Simulation summary

tetragonal Ba4Ge (space group No. 87) by DFT (r2SCAN) -> formation energy from the elements -0.31 eV per atom